First-principles data

| crystal | case | method | remark | result |
|---|---|---|---|---|
| cubic BAs | pair made of carbon at the arsenic position and carbon at the arsenic position (C_As–C_As), charge 0, Cs symmetry, local vibrational mode: the 2nd highest of 12 found about its light atoms | r²SCAN | the structure may be metastable in r2SCAN; further local modes may be missing | share of the mode's kinetic energy (on the defect's C with the longer distance to its nearest B) 0.60; share of the mode's kinetic energy (on a B 1.63 Å from the defect's C) 0.23; share of the mode's kinetic energy (on a B 1.62 Å from the defect's C, the higher in share of 2 such) 0.09; share of the mode's kinetic energy (on a B 1.62 Å from the defect's C, the lower in share of 2 such) 0.08; angle of the motion from a ⟨111⟩ direction (for the defect's C with the longer distance to its nearest B) 19 degrees |
| a single Ir adatom at an A step (with a square microfacet) of Pd(111) | - | transition-state theory on r2SCAN+rVV10 with PBEsol's prefactor | this method missed its lab check on barriers; the adatom is metastable, as it's lower once it enters or rearranges the surface; functionals disagree on its spin; the slab's magnetism may be an artefact | rate per path of descending the step by a hop (25 °C) 1.1 s⁻¹; rate per path of descending the step by a hop (100 °C) 320 s⁻¹; rate per path of descending the step by a hop (250 °C) 210000 s⁻¹; rate per path of descending the step by a hop (400 °C) 7.5e+06 s⁻¹ |